[r²SCAN+rVV10] freestanding (111)-oriented HfO₂ thin film 6 cation layers thick, cut from the ferroelectric orthorhombic Pca2_1 phase, polar axis c, with 1 × (OH⁻ added on the positive face and H⁺ added on the negative face), doped with 1 Ti for Hf per 45 Å² cell, dopants in the outermost cation layer at the polarization's positive face (remark: this method missed its lab check): segregation energy relative to the slab center (negative = favorable) = -0.395 eV per Ti
[LDA on r²SCAN+rVV10 geometries] freestanding rutile-type SnO₂ (P42/mnm) nanosheet with (110) faces and a thickness of 6 cation layers, 2×1, bare, 1 Ti for Sn per cell (43 Å²), dopants in the cation layer just beneath the outermost one (remark: the same calculation in r2SCAN+rVV10 missed its lab check): segregation energy relative to the slab center (negative = favorable) = -0.074 eV per Ti